Simulation summary

Compound & System & Theory & Remark & Result \\
\hline
hydroxylated monoclinic HfO₂(001) surface (7.6 bridging OH/nm²) & surface O atom (bonded to H and 2 Hf, and to Zn of the adsorbate; 0.2 Å above the adsorbate-free surface's top heavy atom) beside the adsorbed product of the step O-H* + ZnEt2 → O-ZnEt* + C2H6, surface coverage 0.95 nm⁻² & HSE06 ΔSCF on r2SCAN+rVV10 geometries & its lab check passed, but had no case like this; the product may have lower forms & O 1s BE (vs. E_vac of the adsorbate-free surface, one-point calibration to experiment) 536.98 eV; binding energy offset of the oxygen 1s photoemission peak from the substrate's own peak 1.66 eV \\
unfunctionalized (101̄0) face of ZnO in the wurtzite structure & surface O atom (bonded to 3 Zn, and to Zr of the adsorbate; 0.3 Å above the adsorbate-free surface's top heavy atom) beside the adsorbed product of the step Zr(NMe2)4 → Zr(NMe2)3* + NMe2*, surface coverage 0.75 nm⁻² & HSE06 ΔSCF on r2SCAN+rVV10 geometries & its lab check passed, but had no case like this; the product may have lower forms & O 1s BE (vs. E_vac of the adsorbate-free surface, one-point calibration to experiment) 535.71 eV; binding energy offset of the oxygen 1s photoemission peak from the substrate's own peak 0.34 eV \\
α-cristobalite SiO₂(101) slab with single (Q3) silanols at a coverage of 4.9 nm⁻² & O atom (in C10H10O3Sc; bonded to 2 O) of the adsorbed product of the step O-Sc(C5H5)2* + O3 → O-Sc(C5H5)(C5H5O3)* (earlier: ScCp3 binds at O-H and loses Cp as CpH), surface coverage 0.61 nm⁻² & PBEsol ΔSCF on r2SCAN+rVV10 geometries & its lab check passed, but had no case like this; the product may have lower forms; less sure, as electrons probably drifted into a level that the hole pulls down & O 1s BE (vs. E_vac of the adsorbate-free surface, one-point calibration to experiment) 539.55 eV; binding energy offset of the oxygen 1s photoemission peak from the substrate's own peak 1.61 eV \\
surface-hydroxylated anatase TiO₂(001) (4.7 OH_t/nm²) & surface O atom (bonded to 2 Ti, and to Hf of the adsorbate; 1.0 Å below the adsorbate-free surface's top heavy atom; one of 2 alike) beside intact adsorbed Hf(NMe2)4, surface coverage 0.78 nm⁻² & HSE06 ΔSCF on r2SCAN+rVV10 geometries & its lab check passed, but had no case like this; the real surface's full reconstruction is left out; at best metastable, as a reacted form is lower & O 1s BE (vs. E_vac of the adsorbate-free surface, one-point calibration to experiment) 535.77 eV; binding energy offset of the oxygen 1s photoemission peak from the substrate's own peak 0.01 eV \\
TiN(111), with a full layer of NH in the places of the next N & O atom (bonded to Ti of the surface; accepting an H bond from O) of reacted H2O2 (split into O (on Ti) and H2O (with no bond to the surface)), coverage 1.08 per nm² & RPBE ΔSCF on r2SCAN+rVV10 geometries & its lab check passed, but had no case like this; an idealized termination; other products may be lower & O 1s binding energy (referenced to the Fermi level, calibrated to one measured line) 529.32 eV \\
clean (1̄11) face of ZrO₂ in the monoclinic phase & O atom (in C12H10Co2O6; bonded to C, and to Zr of the surface; O-C 1.15 Å, O-surface Zr 2.55 Å) of reacted dicobalt hexacarbonyl tert-butylacetylene (rearranged), surface coverage 0.75 nm⁻² & r2SCAN ΔSCF on r2SCAN+rVV10 geometries & its lab check passed, but had no case like this; other products may be lower; less sure, as electrons probably drifted into a level that the hole pulls down & O 1s BE (vs. E_vac of the adsorbate-free surface, one-point calibration to experiment) 539.34 eV; binding energy offset of the oxygen 1s photoemission peak from the substrate's own peak 4.19 eV; core-hole screening contribution to the O 1s BE shift relative to the substrate signal 0.74 eV \\
a-Ta₂O₅ (4.7 OH/nm²) & surface O atom (bonded to H and Ta, and to Zr of the adsorbate; donating an H bond to O; 1.2 Å below the adsorbate-free surface's top heavy atom) beside the adsorbed product of the step O-H* + Zr(NEtMe)4 → O-Zr(NEtMe)3* + HNEtMe, surface coverage 0.79 nm⁻² & HSE06 ΔSCF on r2SCAN+rVV10 geometries & its lab check passed, but had no case like this; one small patch, and a learned potential made the glass; the surface is metastable, as it has a lower form; the product may have lower forms & O 1s BE (vs. E_vac of the adsorbate-free surface, one-point calibration to experiment) 536.29 eV; binding energy offset of the oxygen 1s photoemission peak from the substrate's own peak 0.98 eV \\
hydroxylated hexagonal La₂O₃(0001) (10.0 OH/nm²) & surface O atom (bonded to 3 La, and to Al of the adsorbate; 0.3 Å below the adsorbate-free surface's top heavy atom; one of 2 alike) beside the adsorbed product of the step O-H* + O-AlMe(OiPr)* → (O)2Al(OiPr)* + CH4 (earlier: AlMe2(OiPr) monomer binds at O-H and loses Me as CH4), surface coverage 0.83 nm⁻² & r2SCAN ΔSCF on r2SCAN+rVV10 geometries & its lab check passed, but had no case like this; one of several forms of this termination; the surface is metastable, as it has a lower form; the product may have lower forms; a little less sure, as it converged slowly & O 1s BE (vs. E_vac of the adsorbate-free surface, one-point calibration to experiment) 532.71 eV \\
sandwich of non-crystalline Al₂O₃ between tungsten (110) slabs enriched in oxygen by 6.2 atoms per nm² & O atom (bonded to 2 Al at 1.77 to 1.87 Å and 1 W at 2.53 Å; bonded to the added W; 4.6 Å into the amorphous Al2O3 from the electrode's outer plane) at W on Al's site (2.4 Å into the amorphous Al2O3 from the electrode's outer plane) in a stack & PBEsol ΔSCF on r2SCAN geometries & atoms' shifts narrowly missed their lab check; one small model of the interface; the stack has a lower, rebuilt form; includes a wider rearrangement of the stack; the oxide's binding energies are probably too high & O 1s BE (vs. E_F, calibrated to one measured line) 530.12 eV \\
a-Si₃N₄ with 4.3 F/nm² and 4.3 NH/nm² & O atom (in O2; bonded to O, and to N of the surface) of reacted O2 (split into O (on N) and O (on Si)), surface coverage 0.86 nm⁻² & HSE06 ΔSCF on r2SCAN+rVV10 geometries & its lab check passed, but had no case like this; one small patch, and a learned potential made the glass; the surface is metastable, as it has a lower form; other products may be lower; less sure, as electrons probably drifted into a level that the hole pulls down & O 1s BE (vs. E_vac of the adsorbate-free surface, one-point calibration to experiment) 539.03 eV \\
chlorine-passivated Si₀.₅Ge₀.₅(100)-2×1 surface (one Cl on each dimer atom) & O atom (bonded to 2 Si of the surface) of reacted N2O (split into N2 (with no bond to the surface) and O (on Si)), surface coverage 0.82 nm⁻² & PBEsol ΔSCF on r2SCAN+rVV10 geometries & one random arrangement of the alloy; other products may be lower & O 1s BE (vs. E_vac of the adsorbate-free surface, one-point calibration to experiment) 537.12 eV \\
OH-covered β-Ga₂O₃(010) (terminal hydroxyl density 5.8 nm⁻², bridging hydroxyl density 5.8 nm⁻²) & surface O atom (bonded to 2 Ga, and to Ga of the adsorbate; 1.8 Å below the adsorbate-free surface's top heavy atom) beside the adsorbed product of the step O-GaEt2* + N2O → O-GaEt(OEt)* + N2 (earlier: GaEt3 binds at O-H and loses Et as C2H6), surface coverage 0.73 nm⁻² & HSE06 ΔSCF on r2SCAN+rVV10 geometries & its lab check passed, but had no case like this; the product may have lower forms & O 1s BE (vs. E_vac of the adsorbate-free surface, one-point calibration to experiment) 536.21 eV; binding energy offset of the oxygen 1s photoemission peak from the substrate's own peak 0.46 eV \\
clean Al(111) surface & O atom (in C6MoO5; bonded to C; one of 5 alike) of reacted Mo(CO)6 (split into C6MoO5 (on Al) and O (on Al)), surface coverage 0.91 nm⁻² & RPBE ΔSCF on r2SCAN+rVV10 geometries & its lab check passed, but had no case like this; other products may be lower & O 1s binding energy (referenced to the Fermi level, calibrated to one measured line) 532.70 eV \\
clean Ta(110) surface & O atom (in CO; bonded to C, and to 2 Ta of the surface) of the adsorbed product of the step W(CO)5* → W(CO)4* + CO* (earlier: W(CO)6 dissociates at its bond to CO), surface coverage 0.81 nm⁻² & RPBE ΔSCF on r2SCAN+rVV10 geometries & its lab check passed, but had no case like this; the product may have lower forms & O 1s binding energy (referenced to the Fermi level, calibrated to one measured line) 531.55 eV \\
amorphous Si₂N₂O (NH₂: 1.7 nm⁻², OH: 3.4 nm⁻², NH: 3.4 nm⁻²) & O atom (in CO; bonded to C; accepting an H bond from N) of reacted CO (turned into CH2NO (with NH2 from the slab, on Si)), surface coverage 0.85 nm⁻² & PBEsol ΔSCF on r2SCAN+rVV10 geometries & its lab check passed, but had no case like this; one small patch, and a learned potential made the glass; the surface is metastable, as it has a lower form; other products may be lower & O 1s BE (vs. E_vac of the adsorbate-free surface, one-point calibration to experiment) 536.28 eV; binding energy offset of the oxygen 1s photoemission peak from the substrate's own peak -0.07 eV \\
hydroxyl-covered (0001) face of alpha-Al₂O₃ bearing 15.3 bridged OH groups per square nanometre & surface O atom (bonded to 2 Al, and to Al of the adsorbate; accepting an H bond from O; level with the adsorbate-free surface's top heavy atom) beside the adsorbed product of the step O-AlMe(OiPr)* + O3 → O-AlMe(OCMe2-OOOH)* (earlier: AlMe2(OiPr) monomer binds at O-H and loses Me as CH4), surface coverage 0.73 nm⁻² & PBEsol ΔSCF on r2SCAN+rVV10 geometries & its lab check passed, but had no case like this; the product may have lower forms & O 1s BE (vs. E_vac of the adsorbate-free surface, one-point calibration to experiment) 534.05 eV; binding energy offset of the oxygen 1s photoemission peak from the substrate's own peak -0.29 eV \\
OH-terminated bixbyite In₂O₃(111) with a bridging OH density of 3.4 nm⁻² & O atom (in C2H6InO3; bonded to H and O; donating an H bond to O) of the adsorbed product of the step O-InMe2* + O3 → O-InMe(CH2-OOOH)* (earlier: InMe3 binds at O-H and loses Me as CH4), surface coverage 0.56 nm⁻² & HSE06 ΔSCF on r2SCAN+rVV10 geometries & its lab check passed, but had no case like this; the product may have lower forms; less sure, as electrons probably drifted into a level that the hole pulls down & O 1s BE (vs. E_vac of the adsorbate-free surface, one-point calibration to experiment) 537.87 eV; binding energy offset of the oxygen 1s photoemission peak from the substrate's own peak 4.04 eV \\